DFT results

r²SCAN predicts that VCoNiZn in P4mm has a mean interband ε2 from 800 to 2500 nm of 27. r2SCAN+rVV10 gives CsKSnF4 in I4mm an electrons per atom (filled shells, Cs 5p) of 5.9, a band centre from the valence band top (filled shells, Cs 5p) of -7.20 eV, an electrons per atom (filled shells, K 3p) of 6.0, a band centre from the valence band top (filled shells, K 3p) of -11.99 eV, an electrons per atom (filled shells, Sn 5s) of 1.6 and a band centre from the valence band top (filled shells, Sn 5s) of -3.41 eV.